DFT results

When lithium calcium orthosilicate in No. 121 is calculated with r²SCAN, the depth of the self-trapped hole's level is 2.28 eV and the hole self-trapping energy is 0.73 eV.
We ran r²SCAN on L-Mg$_2$NF and found that its depth of the self-trapped hole's level is 1.25 eV and its hole self-trapping energy is 0.33 eV.
We ran r2SCAN+rVV10 on (CH$_7$N$_4$)(C$_3$H$_2$O$_5$N$_5$) in No. 2 and found that its depth of the self-trapped hole's level is 1.09 eV and its hole self-trapping energy is 0.481 eV.
When bismuth orthoniobate in No. 60 is calculated with r²SCAN, the depth of the self-trapped hole's level is 0.89 eV and the hole self-trapping energy is 0.13 eV.
When Sn$_3$Ca$_2$O$_8$ in No. 12 is calculated with r²SCAN, the depth of the self-trapped hole's level is 1.97 eV and the hole self-trapping energy is 0.84 eV.
We ran r²SCAN on V$_3$TlO$_8$ in No. 11 and found that its depth of the self-trapped hole's level is 1.50 eV, its hole self-trapping energy is 0.47 eV and its depth of the level of a hole self-trapped on O is 0.00 eV.
We ran r²SCAN on Sm$_3$OSF$_5$ in No. 6 and found that its depth of the self-trapped hole's level is 1.57 eV, its hole self-trapping energy is 0.65 eV and its hole hopping barrier is 0.287 eV.
We ran r2SCAN+rVV10 on ScPS4 in P-1 and found that its depth of the self-trapped hole's level is 0.75 eV and its hole self-trapping energy is 0.08 eV.
We ran r²SCAN on YAsO$_3$ in No. 160 and found that its depth of the self-trapped hole's level is 1.89 eV and its hole self-trapping energy is 0.829 eV.
When Ti$_2$PbO$_6$ in No. 12 is calculated with r²SCAN, the depth of the self-trapped hole's level is 1.59 eV and the hole self-trapping energy is 0.37 eV.
We ran r²SCAN on Sn$_2$SiO$_6$ in No. 15 and found that its depth of the self-trapped hole's level is 2.16 eV and its hole self-trapping energy is 0.911 eV.
We ran r²SCAN on Sc$_2$Ba$_3$O$_6$ in No. 139 and found that its depth of the self-trapped hole's level is 1.03 eV, its hole self-trapping energy is 0.30 eV and its depth of the level of a hole self-trapped on O is 1.03 eV.
We ran r2SCAN+rVV10 on dicalcium stannate in No. 55 and found that its depth of the self-trapped hole's level is 1.53 eV and its hole self-trapping energy is 0.55 eV.
We ran r²SCAN on Zn(N3)2 in C2 and found that its depth of the self-trapped hole's level is 1.82 eV and its hole self-trapping energy is 0.707 eV.
When CdSr$_4$O$_5$ in No. 87 is calculated with r²SCAN, the depth of the self-trapped hole's level is 1.27 eV and the hole self-trapping energy is 0.477 eV.
When P4O6 in P21/m is calculated with r2SCAN+rVV10, the depth of the self-trapped hole's level is 2.31 eV and the hole self-trapping energy is 0.964 eV.